Simulation summary

Within HSE06 on r2SCAN+rVV10 geometries, Cl-doped 2H-WSe₂ (P63/mmc) with 2.08% of Se sites substituted (6.7×10²⁰ cm⁻³) (bulk layered crystal, periodic array of neutral dopants, at the undoped r2SCAN+rVV10 lattice, no spin-orbit coupling) (remark: not checked against measurements) is found to have an electron–dopant coupling strength (RMS matrix element × cell volume, Δk = 0.64 Å⁻¹, 0.01 eV from the CB edge) of 47 eV Å³.